1. tetragonal SnBeSb₂ (I4̄2d), at 600 kelvin: r²SCAN+rVV10 lattice thermal conductivity along the a axis within a single 100 nm grain 3.8 W/mK, κL along b in a single 100 nm grain 3.8 W/mK, phonon thermal conductivity in the c direction inside one 100 nm grain 3.1 W/mK
2. monoclinic CaZnTe₂O₆ (C2/c): r²SCAN+rVV10 average on-site force constant of Ca 124 N/m, average on-site force constant of Zn 200 N/m, average on-site force constant of Te 521 N/m, average on-site force constant of O 218 N/m
3. monoclinic RuNaK₂F₆ (P2₁/c): r²SCAN cV(298 K) 0.690 J/(g K)
4. orthorhombic TiCrAgS₄ (I2₁2₁2₁), at 300 kelvin: r²SCAN lattice thermal conductivity along the a axis within a single 100 nm grain 2.1 W/mK, κL along b in a single 100 nm grain 1.8 W/mK, phonon thermal conductivity in the c direction inside one 100 nm grain 1.3 W/mK
5. ullmannite-type IrBiTe, p-type carriers: HSE06 + SOC thermopower at 600 K for a doping level of 1e+18 cm⁻³ 602 μV/K, thermopower at 600 K for a doping level of 1e+19 cm⁻³ 406 μV/K, thermopower at 600 K for a doping level of 1e+20 cm⁻³ 220 μV/K, thermopower at 600 K for a doping level of 1e+21 cm⁻³ 81 μV/K
6. triclinic Mo₂Gd₅O₁₂ (P1): r²SCAN+U and HSE06 (remark: signs depend on the cell's orientation) piezoelectric stress coefficient e11 -0.25 C/m², piezoelectric stress coefficient e12 -0.25 C/m², piezoelectric stress coefficient e13 0.12 C/m², piezoelectric stress coefficient e14 -0.16 C/m², piezoelectric stress coefficient e15 0.04 C/m², piezoelectric stress coefficient e16 -0.05 C/m²
7. orthorhombic Ga₂YLaO₆ (Pmc2₁), at 600 kelvin: r²SCAN lattice thermal conductivity κL in the a direction 2.7 W/mK, lattice thermal conductivity along the b axis 2.9 W/mK, lattice thermal conductivity along the c axis 2.7 W/mK
8. Cd2Ta2O7 (Fd-3m), holes: r²SCAN + SOC thermopower at 600 K for a doping level of 1e+18 cm⁻³ 816 μV/K, thermopower at 600 K for a doping level of 1e+19 cm⁻³ 618 μV/K, thermopower at 600 K for a doping level of 1e+20 cm⁻³ 419 μV/K, thermopower at 600 K for a doping level of 1e+21 cm⁻³ 219 μV/K
9. B-type Dy₂O₃: r²SCAN Fröhlich binding energy for holes 308 meV, Fröhlich binding energy for electrons 191 meV
10. triclinic MoNb₂O₈ (P1): r²SCAN main Raman peak position 718 1/cm, area fraction of the most intense Raman line in per cent 35, scattering efficiency per unit path length and solid angle of the strongest Raman peak 2100 ×10⁻⁹ per cm per sr, total Raman scattering efficiency 6000 ×10⁻⁹ per cm per sr, average electronic contribution to the dielectric constant 4.87
11. hexagonal ReNa₂O₃ (P6₃/mcm), at 600 kelvin: r²SCAN phonon frequency below which 50% of the heat is carried for a grain size of 100 nm 56 1/cm, phonon frequency below which 90% of the heat is carried for a grain size of 100 nm 759 1/cm
12. tetragonal Zr₈Y₂O₁₉ (P4̄m2): r²SCAN distance to the convex hull 103 meV atom⁻¹, cohesive energy (E_coh) 7.40 eV per atom, mass density 5.89 g cm⁻³
13. tetragonal CaBaSi (P4/nmm): r²SCAN (remark: may be too low, without LO-TO splitting) highest lattice vibrational frequency 266 1/cm
14. monoclinic La₂Br₅ (P2₁/m), at 300 kelvin: r²SCAN+rVV10 median vg (heat carriers, highest-κ direction) 1.3 km/s, median phonon scattering time for heat-carrying modes in the direction of best heat conduction 9.9 ps
15. orthorhombic RuFeSr₄O₈ (Cmmm): r²SCAN+U phonon contribution to the Helmholtz free energy (T = 50 K) 54 meV atom⁻¹, phonon contribution to the Helmholtz free energy (T = 100 K) 52 meV atom⁻¹, phonon contribution to the Helmholtz free energy (T = 200 K) 40 meV atom⁻¹, phonon contribution to the Helmholtz free energy (T = 298 K) 19 meV atom⁻¹, phonon contribution to the Helmholtz free energy (T = 600 K) -82 meV atom⁻¹, phonon contribution to the Helmholtz free energy (T = 1000 K) -273 meV atom⁻¹
16. orthorhombic Cs₂Se₃ (Cmc2₁): r²SCAN+rVV10 and r²SCAN main Raman peak position 251 1/cm, area fraction of the most intense Raman line in per cent 38, scattering efficiency per unit path length and solid angle of the strongest Raman peak 7200 ×10⁻⁹ per cm per sr, total Raman scattering efficiency 19000 ×10⁻⁹ per cm per sr, average electronic contribution to the dielectric constant 4.76